Task: estimate the r2SCAN result for MoIrGeSi (No. 99).
Answer: resistivity times mean free path, ρλ (in the basal plane) 7.862 10⁻¹⁶ Ω m² and resistivity times mean free path, ρλ (along c) 9.166 10⁻¹⁶ Ω m²